Crystal & Space group & Method & Result \\
\hline
Mg$_{15}$SnTa$_{8}$N$_{24}$ (magnesium tin tantalum nitride) & P1 & r2SCANh & calculated SOC-corrected band gap 2.12 eV; density 5.86 g/cc; E$_{hull}$ (compound itself excluded from the hull) 108 meV/atom \\
ScGa31O48 & R3 & B3LYP & calculated SOC-corrected band gap 4.68 eV; density 6.20 g/cc; E$_{hull}$ (compound itself excluded from the hull) 65 meV/atom \\
ordered Hf$_{0.875}$Ti$_{0.125}$O$_{2}$ & P$\bar{1}$ & HSE06 & calculated SOC-corrected band gap 4.57 eV \\
Sr24Hf6O35Se & P1 & HSE06 & calculated SOC-corrected band gap 4.47 eV \\